DFT results

WMoTe₄ (P6̄m2), -2.25% biaxial strain in the (0001) plane by rev-vdW-DF2 (remark: without LO-TO splitting) => highest zone-center phonon frequency 285 cm⁻¹
CdTiO₃ (R3c) by GGA-PBE => computed band gap 2.56 eV [experiment: CdTiO3 (phase not stated): band gap 2.8 eV]